First-principles data

In0.875Co0.125Sb [F-43m], random alloy; r2SCAN+rVV10; mean abs. μ_spin in Co spheres 1.98 Bohr magnetons
LaTixSc1−xO3 (x = 0.375) [Pnma, no. 62], random alloy; r2SCAN+U; mean abs. μ_spin in Ti spheres 0.66 Bohr magnetons
Ni0.5Mg0.5MoO4 [P2/c], random alloy; r2SCAN+U; mean abs. μ_spin in Ni spheres 1.69 Bohr magnetons
RuxCr1−xSi (x = 0.75) [P213, no. 198], random alloy; r²SCAN; mean abs. μ_spin in Ru spheres 0.05 Bohr magnetons; mean abs. μ_spin in Cr spheres 2.00 Bohr magnetons
HfxCr1−xSe2 (x = 0.857) [P-3m1, no. 164], random alloy; r2SCAN+rVV10; mean abs. μ_spin in Cr spheres 2.86 Bohr magnetons
NixCu1−xNb2O6 (x = 0.917) [Pbcn, no. 60], random alloy; r2SCAN+U; mean abs. μ_spin in Ni spheres 1.70 Bohr magnetons; mean abs. μ_spin in Cu spheres 0.72 Bohr magnetons
Cr1.5Fe1.5C [Pnma, no. 62], random alloy; r²SCAN; mean abs. μ_spin in Cr spheres 0.89 Bohr magnetons; mean abs. μ_spin in Fe spheres 2.30 Bohr magnetons
ZrFe0.25Co0.75Si [Pnma], random alloy; r²SCAN; mean abs. μ_spin in Co spheres 0.71 Bohr magnetons; mean abs. μ_spin in Fe spheres 1.90 Bohr magnetons
Pb0.5Rh0.5O2 [P42/mnm], random alloy; r²SCAN; mean abs. μ_spin in Rh spheres 0.48 Bohr magnetons; mean abs. μ_spin in O spheres 0.10 Bohr magnetons
LaxMg1−xCoGe (x = 0.5) [P4/nmm, no. 129], random alloy; r²SCAN; mean abs. μ_spin in Co spheres 1.09 Bohr magnetons
HfxV1−xN (x = 0.75) [Fm-3m, no. 225], random alloy; r²SCAN; mean abs. μ_spin in V spheres 1.78 Bohr magnetons
MnIr1−xGax (x = 0.25) [P4/mmm, no. 123], random alloy; r²SCAN; mean abs. μ_spin in Mn spheres 3.61 Bohr magnetons
CaxLa1−xVO3 (x = 0.25) [Pnma, no. 62], random alloy; r2SCAN+U; mean abs. μ_spin in V spheres 1.30 Bohr magnetons
Ta1.5Cr0.5AlC [P63/mmc], random alloy; r²SCAN; mean abs. μ_spin in Cr spheres 1.95 Bohr magnetons
SrxCa1−xV3O7 (x = 0.25) [Pnma, no. 62], random alloy; r2SCAN+U; mean abs. μ_spin in V spheres 0.70 Bohr magnetons
FexAl1−xBO3 (x = 0.5) [R-3c, no. 167], random alloy; r2SCAN+U; mean abs. μ_spin in Fe spheres 4.03 Bohr magnetons
Ca4Ir0.25Pt0.75O6 [R-3c, no. 167], random alloy; r²SCAN; mean abs. μ_spin in Ir spheres 0.46 Bohr magnetons
Fe1.5Cu1.5Sn [P63/mmc, no. 194], random alloy; r²SCAN; mean abs. μ_spin in Fe spheres 2.83 Bohr magnetons
CaVRhO4 [P21/c, no. 14], random alloy; r2SCAN+U; mean abs. μ_spin in V spheres 1.49 Bohr magnetons
Sb1.75Cr0.25S3 [P1], random alloy; r2SCAN+rVV10 (remark: The cell didn't keep the structure that is given, since its atoms moved up to 1.2 Å from their sites, so its values are those of a distorted form); mean abs. μ_spin in Cr spheres 2.73 Bohr magnetons
ZnVRhO4 [I41/amd, no. 141], random alloy; r2SCAN+U; mean abs. μ_spin in V spheres 1.53 Bohr magnetons
GdGa0.5Sc0.5O3 [Pnma], random alloy; r²SCAN; mean abs. μ_spin in Gd spheres 6.85 Bohr magnetons
Y1.5Zr4.5FeSb2 [P-62m, no. 189], random alloy; r2SCAN+rVV10 (remark: The cell didn't keep the structure that is given, since the atoms of one kind of site moved 0.14 Å together, so its values are those of a distorted form); mean abs. μ_spin in Zr spheres 0.08 Bohr magnetons; mean abs. μ_spin in Fe spheres 2.11 Bohr magnetons
ScxMn1−xB2 (x = 0.25) [P6/mmm, no. 191], random alloy; r²SCAN; mean abs. μ_spin in Mn spheres 3.05 Bohr magnetons